Computed values

We ran HSEsol on AgCu2PS4 (space group Pmn2_1, No. 31) and found that its onset energy of strong light absorption (abs. coeff. 10/μm) is 3.250 eV, its reflectance R at λ = 589 nm is 22.84 %, its index of refraction at 589 nm is 2.831, its optical extinction coefficient at a wavelength of 589 nm is 0.000, its index of refraction at 193 nm is 2.390 and its optical extinction coefficient at a wavelength of 193 nm is 1.217.